{"compound": "β-LiAl", "space_group": "Fd-3m", "method": "DFT (PBEsol)", "density ρ [g/cm^3]": 1.785, "experimental value": "density 1.725 g/cm³ (δ, cubic)"}